| Crystal | Symmetry | Case | Method | Remark | Surface energy σ [J m⁻²] |
|---|---|---|---|---|---|
| (10-10) Cs2SrMnBr6 surface | P-3m1 | t_film = 6.7 Å | DFT-HSE06 | - | 0.07 |
| Sr3ZnIn | Cmcm | (001) surface, 5.6 Å film | DFT-HSE06 | doubtful: it includes the strain energy of another functional's geometry | 0.48 |
| (010) tantalum diarsenide surface | C2/m | t_film = 6.7 Å | PET-MAD-S 1.6 (machine-learned potential) | - | 1.76 |
| (110) K2LiInAs2 surface | Cmce | t_film = 14.8 Å | DFT-PBEsol | - | 0.51 |
| (101) Ca5PdAg4 surface | P4/mmm | t_film = 3.5 Å | PET-OMat-S (machine-learned potential) | - | 0.68 |
| SnZn2Sb2 | I4cm | (100) surface, 8.3 Å film | DFT-HSE06 | doubtful: it includes the strain energy of another functional's geometry | 0.33 |
| (100) YOs2Si2 surface | I4/mmm | t_film = 6.2 Å | DFT-PBEsol | - | 2.65 |
| (010) CaPb2Te3 surface | Immm | t_film = 9.6 Å | vdW-DF3-opt1 | doubtful: it includes the strain energy of another functional's geometry | 0.40 |
| Zr2Ta3Ge4 | P21/c | (010) surface, 3.5 Å film | BEEF-vdW | doubtful: it includes the strain energy of another functional's geometry | 2.09 |
| (11-20) Hf3N surface | P6_322 | t_film = 13.8 Å | DFT-r2SCAN | - | 2.81 |
| (001) ordered RuGe0.5Si0.5 surface | P2_1 | t_film = 9.5 Å | DFT-PBEsol | - | 2.46 |
| (100) BVO surface | C2 | t_film = 6.3 Å | AM05 | doubtful: it includes the strain energy of another functional's geometry | 0.41 |
| (001) strontium orthosilicate surface | Fddd | t_film = 9.7 Å | rigid-ion Morse (force field) | - | 0.82 |
| (11-20) UHg2 surface | P6/mmm | t_film = 10.1 Å | MACE-MPA-0 (machine-learned potential) | - | 0.71 |
| (11-20) RaPbTeO6 surface | P312 | t_film = 11.0 Å | DFT-PBEsol | doubtful: the cell isn't fully relaxed | 0.86 |
| (110) Ru4PdSi5 surface | P4/mmm | t_film = 6.2 Å | PET-OMat-S (machine-learned potential) | - | 1.23 |